First-principles data

Q: What does r2SCAN with semicore states give for an In atom (bonded to 5 O at 2.05 to 2.18 Å) in amorphous InGaZnO4 of low density (5.24 g/cm³) (defect-free, quenched sample 7) (remark: such values missed their lab check, which had only other elements; a learned potential made the glass)?
A: The quadrupole coupling C_Q of ¹¹⁵In is -202 MHz.